Q: What does r²SCAN give for interstitial Br (Br<sub>i</sub>) diffusion in iridium monosilicide (space group Pnma) (at rest Br takes a site of Si and pushes that atom out, at the highest saddle for diffusion along [010], Br next to 4 Si and 4 Ir, host Si displaced off the lattice sites)?
A: The minimum Br-Si distance is 2.31 angstrom, the minimum Br-Ir distance is 2.37 angstrom, the Br–vacancy distance (vacancy on the nearest ideal Si site) is 1.39 angstrom and the jump length λ of the bromine atom is 1.70 angstrom.